Compound  Space group  System  Method  Remark  Result
InAsS3  Cmc21  S(In)  HSE06  further charges may be stable  trap level E_t − E_v (0/+) 1.50 eV; trap depth E_c − E_t (0/+) 0.00 eV
Nb2W3Mo2  R-3m  (10-17) surface, ending in Nb2W3Mo2 over Nb2W3Mo2  r²SCAN  -  surface energy 3.1 J/m^2
ScMoO4  Pbcn  (011) surface, ending in O over O and 2 O  r2SCAN+U  -  displacement of surface oxygen atoms away from the middle of the slab -0.01 Å
Sc2BaSi3O10  P21/m  N(O), 4f site at (0.46, 0.14, 0.17), at the chemical potential limit giving the lowest defect formation energy  r2SCAN with HSE06 band edges  further charges may be stable  formation energy for E_F in the middle of the band gap 1.35 eV
β-Ga2O3  -  interstitial vanadium diffusion, charge state +3, unpaired electrons: 2  RPA+ on r2SCAN's orbitals  In r2SCAN a form with the displaced host atom further from the guest, or the host further rearranged, lies up to 0.2 eV below the lowest compact form; this method missed its lab check  activation energy for migration along [0 0 1] 0.74 eV
ordered AgCd0.5Zn1.5GaS4  P1  V(Cd)  HSE06  further charges may be stable  trap level E_t − E_v (0/2+) 0.45 eV; trap depth E_c − E_t (0/2+) 2.21 eV; trap level E_t − E_v (2-/0) 0.83 eV; trap depth E_c − E_t (2-/0) 1.84 eV
thortveitite-type In2Ge2O7  C2/m  (0 1 0) face, top layer In, then 2 O, from the bulk band edges  HSE06  -  E_vac − E_VBM 8.4 eV
AgCaF3  Pnma  (0 1 0) face, top layer F, then Ca, from the bulk band edges  r²SCAN  -  E_vac − E_VBM 5.8 eV
AlMoFe2  Fm-3m  (1 0 0) face, top layer 2 Fe, then MoAl  r²SCAN  -  work function φ 3.7 eV
In3YS6  P21/m  F(S), at (0.96, 0.25, 0.1) on a 2e lattice site  HSE06  further charges may be stable  trap level E_t − E_v (0/+) 1.98 eV; trap depth E_c − E_t (0/+) 0.00 eV
Hg2CuBS4  I-4  (1 0 0) face, top layer S, then S, from the bulk band edges  r²SCAN  -  E_vac − E_VBM 4.9 eV
CdSr2As2  Cmc21  (0 1 0) face, top layer Sr, then As and Cd, from the bulk band edges  HSE06  -  electron affinity 2.1 eV